With r²SCAN, we obtain for yttrium zirconium nitride (YZr3N4) (space group C2/m) a shear modulus G of 159 GPa and a modulus of elasticity of 389 GPa.
Calculations on N_i in lithium tantalum oxide (LiTaO2) (space group P63/mmc) with r²SCAN yield a relaxation volume of one N interstitial of 16.9 Å3 and a change in total cell magnetisation on addition of one nitrogen atom of 0.00 μ_B.
With G₀W₀@r²SCAN, we obtain for lithium barium yttrium oxide (LiBaYO3) (space group Cmcm) a one-shot GW band gap of 5.27 eV.
Calculations on CdCN2 (space group R-3m) with HSE yield a calculated minimum direct band gap of 3.75 eV.